According to r²SCAN, cubic NaAg$_{3}$HfS$_{4}$ [P-43m] (+2.25% shear strain between [001] and [110]) has a mean NN distance of 2.519 Å, a shortest S–X distance (X in the first shell) of 2.415 Å and a d$_{max}$ from S to its first coordination shell of 2.882 Å.